First-principles data

| formula | symmetry | case | functional | remark | result |
|---|---|---|---|---|---|
| a-SiO2 with a surface OH coverage of 4.1 per nm² | - | reaction O-[C2H6ClSi]* + Ru(EtCp)2 → O-Ru(EtCp)* + [C2H6ClSi]EtCp (Ru(EtCp)2 = bis(ethylcyclopentadienyl)ruthenium) at a full inhibitor layer of dichlorodimethylsilane (bound by SiMe2Cl2 + H* → SiC2H6Cl* + HCl; 2.8 per nm²), in-plane cell area 1.45 nm², pressure of the gas 10 Pa | transition-state theory on r²SCAN+rVV10 | not checked against measurements; from a constrained structure, not a true saddle; one patch of a glass that a learned potential made; the slab has a lower form; with estimated vibrations | log10 of the frequency factor for reaction of the adsorbed molecule in s⁻¹ at 250 °C 11.1; log10 of the first-order rate constant for reaction of the adsorbed species, in s⁻¹, at 250 °C -37.4 |
| elemental silicon | Fd-3m | boron replacing silicon at the intrinsic stacking fault on the (111) plane, -1 charge state, referenced to the corresponding site in the bulk | r²SCAN (VASP) | not checked against measurements; may be wrong, to judge by measurements | E_seg (hexagonal stacking, 0.4 Å from the fault midplane) 0.061 eV; E_seg (hexagonal stacking, 2.8 Å from the fault midplane) 0.054 eV; relative energy of the site with local cubic stacking at a distance of 3.6 Å from the middle of the fault 0.010 eV; relative energy of the site with local cubic stacking at a distance of 5.9 Å from the middle of the fault 0.002 eV; relative energy of the site with local cubic stacking at a distance of 9.8 Å from the middle of the fault 0.000 eV |
| gas-phase reaction HfCpCl3 + Si(OH)2(OSiH3)2 → Hf(OSi(OH)(OSiH3)2)Cl3 + CpH | - | second reactant: a molecular model of a geminal silanol; surface modeled: silica | ωB97M-V//ωB97X-D3(BJ) | not checked against measurements; another of the model's groups binds in the highest saddle, which may lie too low; part of the path wasn't followed, so the barrier may be higher | enthalpy barrier at 298 K with respect to the free reactants on the singlet potential energy surface 38.7 kJ mol⁻¹ |
| wurtzite-type GaN with magnesium substituted on 25% and silicon on 25% of the cation sites | - | zero stress, one Ga24Mg12Si12N48 special quasirandom structure (SQS) | HSE06 hybrid DFT | this method missed its lab check | calculated band gap (counting any defect levels) 3.23 eV |
| bare Ru(0001) | - | reaction [C2H5S]* + HfCp(NMe2)3 → NMe2* + [C2H5S]Hf(C5H5)(NMe2)2 (HfCp(NMe2)3 = (cyclopentadienyl)tris(dimethylamido)hafnium) at a full inhibitor layer of diethyl sulfide (bound by Et2S → C2H5S* + C2H5*; 2.5 per nm²), 1.57 nm² cell, gas at 10 Pa | transition-state theory on optB88-vdW//r²SCAN+rVV10 | not checked against measurements; with estimated vibrations | log10(r_net / s⁻¹) per site at 150 °C, competing reactions neglected -28.2; log10(r_net / s⁻¹) per site at 250 °C, competing reactions neglected -24.2; log10(r_net / s⁻¹) per site at 350 °C, competing reactions neglected -21.4 |
| a-HfO2 with a surface OH coverage of 6.7 per nm² | - | reaction O-H* + HfCp2Me2 → O-Hf(C5H5)Me2* + CpH (HfCp2Me2 = bis(cyclopentadienyl)dimethylhafnium) at a full inhibitor layer of bis(dimethylamino)dimethylsilane (bound by SiMe2(NMe2)2 + H* → SiC4H12N* + C2H7N; 1.7 per nm²), less one molecule per cell,, A = 1.19 nm² per cell | rev-vdW-DF2//r²SCAN+rVV10 | not checked against measurements; from a constrained structure, not a true saddle; one patch of a glass that a learned potential made | ETS relative to the separated reactants 0.87 eV; activation barrier from the adsorbed state 1.87 eV; change in transition-state energy on inhibition, inhibited minus uninhibited, most favourable site on each surface 0.64 eV |
| one added water molecule (whole or as two hydroxyls) in amorphous InGaZnO4 (cooled at 3 K/ps) | - | at a site beside a void where it rests at charge 0 as two hydroxyls, with O bonded to In at 2.18 Å, In at 2.31 Å, Zn at 2.38 Å, and O bonded to Zn at 2.05 Å, In at 2.12 Å, In at 2.38 Å, Fermi level at the conduction band minimum, against water vapour | HISS | a learned potential made the glass; not checked against measurements, and a related check on crystals missed; without dispersion; one site in one model | E^f (q = 0) -0.66 eV |
| sublimation 1/2 Mn2(C4H14NSi2)4(s) → MnC8H28N2Si4(g) (C4H14NSi2 has SMILES C[SiH](C)[N-][SiH](C)C) | - | 1 formula unit per primitive cell of the P-1 molecular crystal | PBE0-D4//rev-vdW-DF2 | the same calculation in rev-vdW-DF2 missed its lab check on differences between like compounds; the crystal's bond lengths may be wrong, to judge by measurements | sublimation energy excluding zero-point and thermal contributions 176.7 kJ mol⁻¹; ΔH_sub(298 K) estimated as ΔE_static − 2RT 171.8 kJ mol⁻¹ |
| aqueous species Co(C3H4N2)2(H2O)4²⁺ | - | octahedral, quartet, ligand bound by 2 ring N, protonated at ring N ×2; ligand, in any protonation state: imidazole | ωB97M-V/SMD//B3LYP-D4 with no outer waters | - | Co partial atomic charge (IAO) 1.40 e; mean intrinsic atomic orbital charge per imidazole ligand 0.14 e; mean q_IAO per H₂O ligand 0.08 e; net atomic charge of the most positive H from IAO population analysis 0.431 e; spin population on Co 2.78 |
| amorphous In-Ga-Zn oxide (In:Ga:Zn = 3:2:1) | - | O atom (bonded to 2 Ga and 1 Zn; 2.49 Å from the defect) at an O vacancy (charge 0; the missing O was bonded to 3 In and 1 Ga; nearest metals In at 1.4 Å, Ga at 2.1 Å, In at 2.3 Å, In at 2.6 Å and Zn at 3.3 Å) | r2SCAN meta-GGA | such values missed their lab check; a learned potential made the glass; it may ionize in a larger cell | oxygen-17 quadrupolar coupling C_Q -4.07 MHz; quadrupole asymmetry parameter η 0.63 |
| cyclo[CH(SiI2)CHCHCHCH] adsorbed on Si-terminated ZrSi2(021) (axes c < a < b) | - | - | r²SCAN+rVV10//rev-vdW-DF2 | the same calculation in rev-vdW-DF2 missed its lab check; some starts fell apart, so it may be short-lived | ΔE_form (ref. HI(g), SiH4(g), CH4(g), H2(g)) 3.60 eV |
| the gas-phase reaction Rh(acnac)3 + H2 → RhH(acnac)2 + Hacnac | - | acnac: 4-methylamino-3-penten-2-onato | ωB97M-V//PBE0-D3(BJ) | not checked against measurements; oxidative addition wasn't searched | single-step enthalpy of the transition state relative to separated reactants at 298 K 178.5 kJ mol⁻¹; Δ‡G (one step, 298 K, 1 bar, from separated reactants) 208 kJ mol⁻¹; Δ‡G (one step, 500 K, 1 bar, from separated reactants) 229 kJ mol⁻¹; Δ‡G (one step, 700 K, 1 bar, from separated reactants) 250 kJ mol⁻¹ |
| bare Ir(111) | - | reaction MoO2Cl2 → MoO2Cl* + Cl* (dissociative adsorption), 1.02 nm² cell | r²SCAN+rVV10 | the saddle covers only a later part of the step | zero-point-energy correction to the energy barrier from the initial state of the path -0.01 eV; zero-point vibrational contribution to the energy of the activated complex, relative to the separated reactants 0.00 eV |
| SiBr2Cl2 adsorbed on Si-terminated tetragonal MoSi2(112) | - | - | rev-vdW-DF2 | - | length of the Cl–Si bond in the adsorbed state 2.04 angstrom; maximum Si–Br bond distance in the adsorbate 2.22 angstrom |
| electron-capture-induced dissociation of vapor-phase Al(AsH3) into AsH3 and Al⁻ | - | - | PBE0-D3(BJ)//ωB97X-D3(BJ) | not checked against measurements | Eth (thermochemical, 0 K) -0.16 eV |
| amorphous WO3 with 4.1 OH per nm² (a model of tungsten's native oxide) | - | reaction [C4H12NSi]H* + Hf(NMe2)4 → [C4H12NSi]Hf(NMe2)3* + HNMe2 (Hf(NMe2)4 = tetrakis(dimethylamido)hafnium) at a full inhibitor layer of bis(dimethylamino)dimethylsilane (bound by SiMe2(NMe2)2 + 2 H* → SiC4H13N* + C2H7N; 2.0 per nm²), 1.46 nm² cell, gas at 10 Pa | transition-state theory on ωB97M-V//r²SCAN+rVV10 | not checked against measurements; a structure isn't fully relaxed; from a constrained structure, not a true saddle; one patch of a glass that a learned potential made; the reference layer relaxed to a lower form; with estimated vibrations | Arrhenius parameter Ea for the rate constant from the adsorbed state at 250 °C 1.52 eV; log10 of the first-order rate constant for reaction of the adsorbed species, in s⁻¹, at 250 °C -5.1 |
| amorphous Ga2O3 | - | Ga atom (bonded to 4 O at 1.85 to 1.89 Å) (the higher in coupling of 2 such), defect-free quenched configuration #1 | HSE06 on r²SCAN geometries | such values missed their lab check; a learned potential made the glass; the sign means little, as η is near 1 | ⁷¹Ga quadrupolar coupling constant C_Q 10.9 MHz |
| bare α-Al2O3 (0001) substrate | - | surface O atom (bonded to 2 Al, and to Si of the adsorbate; 0.3 Å above the adsorbate-free surface's top heavy atom) beside intact adsorbed SiH2(NHtBu)2, θ = 0.73 nm⁻² | r²SCAN ΔSCF on r²SCAN+rVV10 geometries | its lab check passed, but had no case like this; partly dissociated, with a bond stretched by over 18%; a bond of the surface opens | BE(O 1s) relative to E_vac of the surface prior to adsorption (single-line experimental calibration) 536.70 eV; EB(O 1s) − EB(substrate O 1s) 1.36 eV; initial-state contribution to the O 1s core-level shift relative to the substrate peak 1.31 eV; core-hole screening contribution to the O 1s BE shift relative to the substrate signal 0.05 eV |
| disordered RuO2 adlayer on Ru(0001) with surface OH coverage of 3.8 per nm² (model of native RuOx on Ru) | - | reaction Ru(tmm)(CO)3 → Ru(CO)3* + tmm* (Ru(tmm)(CO)3 = tricarbonyl(trimethylenemethane)ruthenium), A = 1.57 nm² per cell | rev-vdW-DF2//r²SCAN+rVV10 | not checked against measurements; its electronic state is in doubt; one patch of a glass that a learned potential made | reaction energy from the separated reactants to the adsorbed products -0.04 eV |
| wurtzite AlN with compensating vacancies on 2.08% of the cation sites and compensating vacancies on 2.08% of the N sites | - | stress-free, Al47N47 cell | HSE06 hybrid DFT | the same calculation in r2SCAN+rVV10 missed its lab check | ion-clamped dielectric constant perpendicular to c 4.14; high-frequency dielectric constant parallel to the c axis 4.29 |
| amorphous ZrO2 on amorphous Al2O3 | - | O atom (bonded to 3 Al at 1.78 to 1.84 Å; 3.4 Å from the defect's centre; 4.6 Å into the amorphous Al2O3 from the interface) at an O vacancy (charge +2; 5.2 Å into the amorphous Al2O3 from the interface) in a stack | PBEsol ΔSCF on HSE06 geometries | atoms' shifts narrowly missed their lab check; one small model of the interface; includes a wider rearrangement of the stack; includes this model's interface dipole | O 1s core-level shift with respect to the mean binding energy in the interior of a-ZrO2 without the defect 1.98 eV; initial-state part of ΔEB(O 1s) w.r.t. the mean EB of interior sites in amorphous ZrO2 with the defect absent 0.76 eV; final-state relaxation component of the oxygen 1s photoemission shift from the average line inside the amorphous ZrO2 before the defect is introduced 1.22 eV |
| reaction MoH(Cp)* → Mo(Cp)* + H* on Mo(321) | - | - | harmonic transition-state theory on RPBE//rev-vdW-DF2 | - | log10 k_fwd (s⁻¹) at 200 °C 12.2; log10 k_fwd (s⁻¹) at 300 °C 12.4; log10 k_fwd (s⁻¹) at 400 °C 12.6; base-10 logarithm of the per-site reverse rate constant in s⁻¹ at 300 °C and unit coverages 11.2 |
| rhodium monosilicide | Pnma | interstitial O (O(i)) diffusion, highest-energy TS for 3D migration, O coordination: 2 Si + 2 Rh | r2SCAN meta-GGA | - | Bader charge on O -1.47 e; oxygen atomic volume V from Bader partitioning 9.3 Å^3 |
| AbA CaC AcA CbC stacking polytype of 4-layer WS2 | - | stacking written from the bottom layer up, anion sites capitalized | rev-vdW-DF2 with spin-orbit coupling | not checked against measurements | Ev(Γ) vs. top-surface vacuum level -5.429 eV; fraction of the VBM state localized on layer 1 from the bottom 12 %; fraction of the VBM state localized on layer 2 from the bottom 38 %; fraction of the VBM state localized on layer 3 from the bottom 38 %; fraction of the VBM state localized on layer 4 from the bottom 12 %; CBM energy at 0.53 of the distance from Γ to K, referenced to the top-surface vacuum level -4.382 eV |